With r²SCAN+D3(BJ), we obtain for a neutral Ta-on-W antisite defect (TaW) (site 3 of 3) in TaW<sub>3</sub>Se<sub>8</sub> (tantalum tungsten selenide) [#25] (24-atom simulation cell) a DOS near E<sub>F</sub> (about ±0.4 eV) of 0.393 states/eV per atom. With DFT-r2SCAN, we obtain for a (100)-oriented surface of BaGa intermetallic [#139] (11.0-Å-thick slab) a surface energy σ of 0.67 J m⁻². Calculations on a (010)-oriented surface of SrInClBr<sub>2</sub> [#11] (7.1-Å-thick slab) with r²SCAN+SOC yield an ionization energy of 5.65 eV. With mTASK, we obtain for a 2D form of hafnium(IV) sulfide [#166] (3-layer stack) an ionization energy of 6.82 eV.